## GaAs (gallium arsenide), phosphorus substitutional on arsenic (P_As), electrically neutral
DFT (r2SCAN) results
P–Ga distance to the 4 nearest Ga neighbors: 2.39 angstrom
harmonic phosphorus–gallium stretch constant for the 4 closest gallium atoms: 5.7 eV/Å²

## GaSb (gallium antimonide), phosphorus substitutional on antimony (P_Sb), electrically neutral
DFT (r2SCAN) results
P–Ga distance to the 4 nearest Ga neighbors: 2.44 angstrom
harmonic phosphorus–gallium stretch constant for the 4 closest gallium atoms: 4.5 eV/Å²